First-principles data

crystal; space group; case; method; remark; energy of substitution [eV]
SrB4O7; Pmn21; Zn substituting for B (site 2 of 2), 1 in 16; r2SCAN-L; doubtful: it includes the strain energy of another functional's geometry; 5.48
CdKCO₃F; P6̄c2; N_O, 1/18 substitution; DFT (PBEsol); -; 4.41